Computed values

HSE06 predicts that interstitial H near the Ge(001)/HfO2 interface (0.1 Å into the Ge from interface 2, the lower (001) face of Ge against HfO2, bonded to 1 O at charge +1, bonded to 1 O at charge -1) (remark: one site in one model; a metastable level; includes a wider rearrangement of the stack; the H stays a proton, with its electrons on the stack's own atoms; this method missed its lab check) has an energy of the 0/-1 charge transition level above the valence-band maximum of germanium of 0.39 eV, an energy from the 0/-1 defect level up to the conduction band minimum of germanium of 0.28 eV, a defect level (0/-1) above E_V of a-HfO2 of 2.18 eV and an E_CBM(a-HfO2) − ε(0/-1) of 3.38 eV.